Simulation summary

Task: estimate the LAK on r2SCAN geometries result for a Zn atom (bonded to 4 O; 3.95 Å from the defect) at an O vacancy holding one H (charge +1; as H on metal; the missing O was bonded to 2 In, 1 Ga and 1 Zn; nearest metals Ga at 1.6 Å, Zn at 2.0 Å, In at 2.2 Å, In at 2.6 Å and Zn at 3.3 Å) in InGaZnO₄ quenched into the amorphous state at 3 K ps⁻¹ (remark: such values missed their lab check; a learned potential made the glass).
Answer: zinc-67 quadrupolar coupling C_Q -18.3 MHz